Within PET-MAD-S 1.6 (machine-learned potential), HfTeF2 [P4/mmm] is found to have a lowest optical phonon at the zone centre (negative if imaginary) of 45.70 cm⁻¹.
Al6N5P [Cm] was studied in HSE06@PBE, where its calculated band gap equals 1.49 eV.
Within DFT (LDA), CaSbBr [Fmmm] is found to have a volume of 27.3 Å³ per atom.
A two-dimensional crystal of WMoSe4 (strained +2% along both in-plane axes) was studied in DFT-PBE, where its mean distance to the nearest neighbour equals 2.556 Å, its height between the outermost atoms equals 3.303 Å, its shortest distance from Se to its first shell of neighbours equals 2.553 Å and its longest distance from Se to its first shell of neighbours equals 2.563 Å.
TaNb6N7 [P-6m2] (biaxial ε_∥ = +2.4%, (0001) plane) was studied in MACE-MPA-0 (machine-learned potential), where its volume equals 11.3 Å³ per atom.
Ag [I4/mmm] was studied in DFT (LDA), where its density of states within about 0.2 eV of the Fermi level equals 0.269 states/eV per atom, its mean Fermi velocity equals 14.00 10⁵ m/s and its energy relative to the fcc structure equals 32.55 meV/atom.
Pb3SiGe4 [P3m1] was studied in DFT-r2SCAN (remark: doubtful: it includes the strain energy of another functional's geometry), where its formation energy equals 0.28 eV per atom.
Within PBE0@PBE, SnSi2O6 [C222] (using the GeSi2O6 cell parameters) is found to have a calculated band gap of 5.97 eV.